monoclinic LaYTl2S4 (P2/m) (+0.8% biaxial strain parallel to (001)) was studied in r2SCAN (remark: without LO-TO splitting), where its maximum zone-center phonon frequency (no LO-TO splitting) equals 263 cm⁻¹.
Within r2SCAN, SrMgNI (P-6m2) (remark: without LO-TO splitting) is found to have a maximum zone-center phonon frequency (no LO-TO splitting) of 478 cm⁻¹.